vdW-DF3-opt2 predicts that CH₄ (No. 217) (under an applied pressure of 1.5 GPa) (remark: doubtful: the pseudopotential, basis or grid may have caused an error) has a volume of 8 Å³ per atom.